DFT results

At the r2SCAN level, ZrPrN₂ (R-3m) (remark: 4f moments left out) shows a magnetization M of 0.00 μ_B/atom.
According to r2SCAN, CrGe₁₅Te₈Se₈ (P1) has a magnetization M of 0.12 μ_B/atom.
At the r2SCAN level, MnGe₅₃ (F-43m) shows a magnetization M of 0.06 μ_B/atom.
At the r²SCANh level, Sn₃GeTe₄ (R3m) shows a magnetization M of 0.00 μ_B/atom.
According to HSE06, CuPt-ordered AlGaAs₂ has a magnetization M of 0.00 μ_B/atom.
At the r²SCAN+U level, Li3Cr2(PO4)2F2 (P-1) shows a magnetization M of 0.41 μ_B/atom.
According to r2SCAN, Cu₃AsS₄ (P-43m) has a magnetization M of 0.00 μ_B/atom.
According to r2SCAN, Ag₂PtSe (Cmcm) has a magnetization M of 0.00 μ_B/atom.